First-principles data

With r2SCAN meta-GGA, we obtain for a sheet of WS2 (+1% biaxial strain in its plane) a workfunction of 5.93 eV. Calculations on L10 NiFe with DFT (PBEsol) yield a magnetic moment per atom of 1.61 μB per atom. In experiments on Fe0.5Ni0.5 (alloy, Fm-3m), the saturation moment per atom is 1.56 μB (single crystal, 300 K, disordered, volume magnetization). Calculations on GaB3N4 in Imm2, #44 (under an applied pressure of 3 GPa) with HSE06@PBE yield a calculated lowest direct band-gap energy E_dir of 3.517 eV. Calculations on AuAgCu2 in P4/mmm, #123 with PET-OMAD-S (machine-learned potential) yield a c44 of 71.34 GPa, a Voigt-Reuss-Hill Poisson ratio ν_VRH of 0.372, an isotropic aggregate VP of 3.928 km s⁻¹, a speed of sound (shear waves, polycrystal) of 1.774 km s⁻¹ and an elastic Debye temperature θD of 246.6 K. With DFT (PBE), we obtain for HfNiSi2 in P4/mmm a D(E) averaged from about 0.2 eV below to about 0.2 eV above EF of 0.464 states/eV per atom. Calculations on rhombohedral GeTe with DFT (PBEsol) (remark: without LO-TO splitting) yield a highest Γ-point phonon frequency of 124 cm-1. As measured, it has a highest zone-centre phonon of 122 cm⁻¹ (rhombohedral, A1 mode, Raman). With PBEsol+U, we obtain for CsKMnF6 in F-43m, #216 (in the unit cell of CsRbMnF6) a magnetic moment per atom of 0.33 μB per atom. Calculations on NiAgAl2 in R3m, #160 with PET-OMat-S (machine-learned potential) yield a bulk modulus B0 of 104 GPa.